First-principles data

| Formula | System | Method | Remark | Result |
|---|---|---|---|---|
| amorphous 4:2:3 indium-gallium-zinc oxide | O atom (bonded to 2 In and 1 Ga; 3.42 Å from the defect) at interstitial H (charge -1; as a hydroxyl; nearest metals Ga at 2.4 Å, Zn at 2.5 Å, Ga at 2.8 Å, Ga at 2.9 Å and In at 3.0 Å) | HSE06 on r2SCAN geometries | such values missed their lab check; a learned potential made the glass; it may ionize in a larger cell; metals trap two of the electrons, and in HSE06 such forms are almost never as stable as charge +1; includes a lasting rearrangement of the glass | ¹⁷O quadrupolar coupling constant C_Q 4.43 MHz |
| InGaZnO4 in the amorphous state | O atom (bonded to 2 In and 1 Zn; 2.86 Å from the defect) at an O vacancy (charge +2; the missing O was bonded to 1 In, 1 Ga and 1 Zn; nearest metals Zn at 2.0 Å, Ga at 2.3 Å, In at 2.5 Å, Ga at 3.1 Å and Ga at 3.3 Å) | HSE06 on r2SCAN geometries | such values missed their lab check; a learned potential made the glass | ¹⁷O quadrupolar coupling constant C_Q 5.03 MHz |
| amorphous In-Ga-Zn oxide (In:Ga:Zn = 1:1:4) | O atom (bonded to 2 Ga and 1 Zn; to 1 Ga and 2 Zn without the defect; 2.17 Å from the defect) at an O vacancy holding two H (charge 0; as two H on metals; the missing O was bonded to 2 Ga and 1 Zn; nearest metals Zn at 1.9 Å, Ga at 1.9 Å, Ga at 2.1 Å, Ga at 3.0 Å and Ga at 3.1 Å) | LAK on r2SCAN geometries | such values missed their lab check; a learned potential made the glass; includes a lasting rearrangement of the glass | ¹⁷O quadrupolar coupling constant C_Q 4.54 MHz |
| amorphous In-Ga-Zn oxide (In:Ga:Zn = 10:1:1) | O atom (bonded to 3 In and 1 Ga; 3.06 Å from the defect) at an O vacancy (charge 0; the missing O was bonded to 2 In and 1 Ga; nearest metals Ga at 1.8 Å, In at 2.1 Å, In at 2.6 Å, In at 3.1 Å and In at 3.2 Å) | r2SCAN meta-GGA | such values missed their lab check; a learned potential made the glass; it may ionize in a larger cell | ¹⁷O quadrupolar coupling constant C_Q 3.43 MHz; electric field gradient asymmetry parameter 0.47 |